compound  symmetry  system  functional  volume per atom [Å³/atom]
V$_{5}$RuGe$_{2}$  P-4m2, no. 115  under uniaxial strain of -1.6% in the [100] direction  DFT (r2SCAN)  13